At the PBE level, a neutral As vacancy defect in In3P2As [Cm, no. 8] (30-atom supercell) shows an average outward displacement of the defect's nearest neighbors of -0.234 angstrom and a displacement d_max of the most displaced host atom of 0.512 angstrom.
At the PBEsol level, a (110)-oriented film of CuZnO2 (approximately 8 Å in thickness, {110}-oriented with respect to the parent tetragonal axes) shows an E_vac − E_VBM of 4.77 eV.
According to r2SCAN+D3(BJ), SnZnSe2 [R3m, no. 160] has a heat of formation of -0.50 eV per atom.
According to rSCAN, Ag substituting for Si (site 1 of 2) in coesite (SiO2) [C2/c] (1 in 8) has a net spin magnetisation per cell of 1 Bohr magnetons and a maximum local spin moment of 0.399 Bohr magnetons.
At the LDA level, Bi2Te3 [R-3m, no. 166] (remark: doubtful: the gap is so narrow that the bands may be crossed or inverted) shows a calculated direct band gap of 0.142 eV. Measurements on Bi2Te3 (R-3m) find a smallest direct gap of 0.18 eV.
At the PET-OMat-S (machine-learned potential) level, Ba2AlSb [Amm2, no. 38] shows a lowest ω_opt(Γ) (< 0 if imaginary) of 66.90 1/cm.
According to r²SCAN, a neutral Zr-on-Cu antisite in TaZrCu [I4mm] (27-atom cell, from the pure elements) has an E_f of 1.55 eV.
At the r2SCAN+rVV10 level, a nanosheet of NiBr2 [R-3m, no. 166] (number of layers: 2) shows an energy of cleavage of 0.24 J m⁻².
At the MACE-MPA-0 (machine-learned potential) level, a Bi dopant on a Te site (site 1 of 3) in WMoSTe3 [P-3m1, no. 164] (on 1 of 18 sublattice sites) (remark: doubtful: it includes the strain energy of another functional's geometry) shows a substitutional energy of 1.12 eV.
According to PBE+D3, the InAl2N3(11-20) surface [P3m1, no. 156] (9.8 Å thick film) has an E_vac − E_VBM of 5.13 eV.
At the SevenNet-l3i5 (machine-learned potential) level, the BaSnO2(010) surface [P2_1/c, no. 14] (16.4 Å thick film) shows a surface energy σ of 0.13 J m⁻².
At the SCAN level, a Te dopant on an I site in Na3Cl2I [P-3m1, no. 164] (on 1 of 4 sublattice sites) shows a maximum local spin moment of 0.438 Bohr magnetons.